formula, symmetry, theory, remark, net magnetic moment [μB per atom]
LuZn3Hf3F21, P4212, PBE0, -, 0.00
W2O3, R-3c, r²SCAN+U, -, 0.00
Ca3V2O8, C2/c, r²SCAN+U, -, 0.00
ordered InSb0.75P0.25, Pmm2, r²SCAN+rVV10, -, 0.00
GaHfNbO6, P42nm, HSE06, -, 0.00
RbNaAl2Bi2Sb6, Pmn21, r²SCAN+rVV10, -, 0.00
HP-Bi2O3, P31c, r²SCANh, -, 0.00
Ni2AlB2, Cmmm, r2SCAN, -, 0.00
Ti4Ta2O13, C2/c, r²SCANh, -, 0.00
V3SiB6O12NI, I-4c2, r²SCAN+U, the magnetic order is undecided, 0.00
LiMg3PtAg3, R-3m, r²SCAN+rVV10, -, 0.00
MnFeSi4, P4/mmm, r2SCAN, the magnetic order is undecided, 0.15
MgBe2Ti4N6, P3m1, r2SCAN, -, 0.00
ordered Ca2Zr0.5Ti0.5NbO6, P-1, r2SCAN, -, 0.10
roquesite (CuInS2), -, r2SCAN, -, 0.00
Al2Si2O7, P-1, r2SCAN, -, 0.00
MgAlVO4, Imma, r²SCAN+U, -, 0.00
KCuTe, P63/mmc, r²SCAN+rVV10, -, 0.00
Mg2InSbTe2, R3m, r²SCAN+rVV10, -, 0.00
MgB2C2, Cmce, r2SCAN, -, 0.00
K3SbTe3, P213, r²SCAN+rVV10, -, 0.00
ordered Hf0.75Zr0.25O2, I-42m, r2SCAN, -, 0.00
KPrMgCdS4, P3m1, r2SCAN, 4f moments left out, 0.00
BiIrSe3, Pnma, r²SCAN+rVV10, -, 0.00